Calculated properties

We ran AMSET without the carriers' screening of phonons (r2SCAN's bands fitted to HSE06's, with spin-orbit coupling) on In2MoO6 in P42/mnm and found that its electron mobility at 900 K (AMSET) is 5 cm²/Vs, its (S²σ)_max (n-type, T = 900 K, AMSET) is 2.4 μW/(cm K²), its Seebeck coefficient calculated with AMSET at 900 K and an electron concentration of 10¹⁹ cm⁻³ is -369 uV/K, its zT_max (n-type, 900 K, assumed κ_lat) is 0.19, its electron mobility μ_e at 900 K along the second-highest-mobility axis (AMSET) is 3 cm²/Vs and its intrinsic electron–polar-phonon scattering rate at 900 K is 464.7 per ps.